When a surface O atom (bonded to Ga, and to C of the adsorbate; 0.4 Å above the adsorbate-free surface's top heavy atom) beside intact adsorbed W(CO)6 on clean surface of InGaZnO4 in the amorphous phase (at a coverage of 0.86/nm²) is calculated with r²SCAN on r²SCAN+rVV10 geometries (remark: one small patch, and a learned potential made the glass; a bond of the surface opens), the ground-state partial charge on O from Bader analysis is -1.23 e and the Bader atomic charge q(O) in the core-hole final state, hole charge counted is -0.72 e. When a Mg-on-Al substitution in alpha-Al2O3 (No. 167) (net charge -1 e) is calculated with r2SCAN meta-GGA, the avg. Bader charge (3 O sites, 1.9 Å from defect center) is -1.66 e, the avg. Bader charge (3 O sites, 2.1 Å from defect center) is -1.66 e, the Bader effective charge of an individual Al atom at a distance of 2.7 Å from the defect center is 2.51 e, the avg. Bader charge (3 Al sites, 2.8 Å from defect center) is 2.51 e, the avg. Bader charge (3 Al sites, 3.2 Å from defect center) is 2.51 e and the avg. Bader charge (2 O sites, 3.2 Å from defect center) is -1.68 e. We ran r2SCAN meta-GGA on B at an interstitial site in α-quartz SiO2 (No. 154) (net charge +3 e) and found that its Bader effective charge of an individual O atom at a distance of 3.5 Å from the defect center is -1.60 e. When a surface O atom (bonded to H and Hf, and to Al of the adsorbate; accepting an H bond from O; level with the adsorbate-free surface's top heavy atom) beside intact adsorbed AlMe2(OiPr) on hydroxylated m-HfO2(-111) with terminal and bridging OH coverages of 2.3 and 2.3 nm⁻² (at a coverage of 0.76/nm²) is calculated with r²SCAN on r²SCAN+rVV10 geometries, the ground-state partial charge on O from Bader analysis is -1.37 e and the Bader atomic charge q(O) in the core-hole final state, hole charge counted is -0.86 e. When an O atom (bonded to H and O; one of 2 alike) of gaseous hydrogen peroxide (H2O2) (free molecule) is calculated with r²SCAN on r²SCAN+rVV10 geometries, the ground-state partial charge on O from Bader analysis is -0.67 e and the Bader atomic charge q(O) in the core-hole final state, hole charge counted is -0.34 e. When a Zr-on-In substitution in c-In2O3 (+1 charge state, on the indium site with 6 oxygen neighbors between 2.13 and 2.23 Å) is calculated with r2SCAN meta-GGA, the avg. Bader charge (4 O sites, 2.1 Å from defect center) is -1.31 e, the avg. Bader charge (2 O sites, 2.2 Å from defect center) is -1.32 e, the avg. Bader charge (6 In sites, 3.4 Å from defect center) is 1.93 e, the avg. Bader charge (2 O sites, 3.8 Å from defect center) is -1.28 e and the Bader effective charge of an individual In atom at a distance of 3.9 Å from the defect center is 1.94 e. When a surface O atom (bonded to H and Zn, and to In of the adsorbate; donating an H bond to O; 0.5 Å above the adsorbate-free surface's top heavy atom) beside the adsorbed product of the step O-H* + InMe3 → O-InMe2* + CH4 on hydroxylated (0001) surface of wurtzite ZnO with 5.6 bridging OH groups per nm² (at a coverage of 0.92/nm²) is calculated with r²SCAN on r²SCAN+rVV10 geometries (remark: the slab has an unscreened polarization field; the product may have lower forms), the ground-state partial charge on O from Bader analysis is -1.35 e and the Bader atomic charge q(O) in the core-hole final state, hole charge counted is -0.85 e. When an O atom (bonded to H and C, and to Al of the surface) of intact adsorbed MeOH on clean NiAl(110) surface (at a coverage of 1.08/nm²) is calculated with r²SCAN on r²SCAN+rVV10 geometries, the ground-state partial charge on O from Bader analysis is -1.32 e, the Bader atomic charge q(O) in the core-hole final state, hole charge counted is -0.92 e and the ΔN_Bader of the adsorbate (core-hole state minus ground state, overestimates charge transfer) is 0.45.